Compound & System & Method & Remark & Result \\
\hline
otherwise H-covered Si(001)-2×1 with rebonded SB steps & reaction Cl* + H* → HCl(g) (recombinative desorption) at the two atoms of the upper terrace's last dimer (Si-Cl and Si-H), 4.73 nm² cell & transition-state theory on HSE06-D3(BJ)//r2SCAN+rVV10 & r2SCAN+rVV10 missed its lab check on barriers; a bare dimer is flat rather than buckled in some state; the products lie above the transition state & log10(k/s⁻¹) at 400 °C -5.6; log10(k/s⁻¹) at 600 °C -1.1; log10(k/s⁻¹) at 800 °C 1.7; log10(k/s⁻¹) at 1000 °C 3.6 \\
otherwise H-covered Si0.5Ge0.5(001)-2×1 & reaction Cl* + H* → HCl(g) (recombinative desorption) at neighbouring atoms of two dimers in one row (Si-Cl and Si-H), 2.46 nm² cell & transition-state theory on rev-vdW-DF2//r2SCAN+rVV10 & r2SCAN+rVV10 missed its lab check on barriers; one random arrangement of the alloy; the products lie above the transition state & log10(k/s⁻¹) at 400 °C -6.2; log10(k/s⁻¹) at 600 °C -1.5; log10(k/s⁻¹) at 800 °C 1.4; log10(k/s⁻¹) at 1000 °C 3.4 \\
α-cristobalite SiO2(101) at a hydroxyl coverage of 4.9 nm⁻² (one OH per silanol Si) & reaction O-H* + SiH2I2 → O-SiHI2* + H2 (first ligand exchange), in-plane supercell area of 1.63 nm² & transition-state theory on r2SCAN+rVV10 & this method missed its lab check on barriers & log10 of the rate constant (s⁻¹) for reaction from the adsorbed state at 300 °C -0.1; log10 of the rate constant (s⁻¹) for reaction from the adsorbed state at 400 °C 1.7 \\